First-principles data

RhNb₃Te₆ (space group P6₃22)
functional: r2SCAN
real part of the dielectric constant at a wavelength of 633 nm: 8.1
ε″(633 nm): 12

Sc₄Ta₂Sn₃C₃ (space group C2/c)
functional: r2SCAN
partial DOS of Sc 3d states at EF per eV and Sc atom: 0.44
partial DOS of Ta 5d states at EF per eV and Ta atom: 0.68
partial DOS of Sn 5s states at EF per eV and Sn atom: 0.023
partial DOS of Sn 5p states at EF per eV and Sn atom: 0.20
partial DOS of C 2p states at EF per eV and C atom: 0.083

Ta₅Ru₆Rh (space group Immm)
functional: r2SCAN
tantalum 5d occupation number per atom: 3.7
mean energy of the filled tantalum 5d states measured from the Fermi level: -3.49 eV
ruthenium 4d occupation number per atom: 7.3
mean energy of the filled ruthenium 4d states measured from the Fermi level: -3.16 eV
rhodium 4d occupation number per atom: 8.2
mean energy of the filled rhodium 4d states measured from the Fermi level: -2.96 eV

AcOAt (space group P4/nmm)
functional: r²SCAN+rVV10
electron effective mass m*: 0.30 m_e